formula	case	method	remark	XPS chemical shift of Hf 4f7/2 from the substrate component [eV]
hydroxylated m-HfO<sub>2</sub>(-111) with terminal and bridging OH coverages of 2.3 and 2.3 nm⁻²	surface Hf atom (bonded to 6 O, and to O of the adsorbate; 1.5 Å below the adsorbate-free surface's top heavy atom; one of 2 alike) beside intact adsorbed acetylacetone (enol), coverage 0.76 × 10¹⁴ cm⁻²	HSE06 ΔSCF on r2SCAN+rVV10 geometries	its lab check passed, but had no case like this; at best metastable, as a reacted form is lower; a bond of the surface opens; less sure for a transition metal in a compound	0.04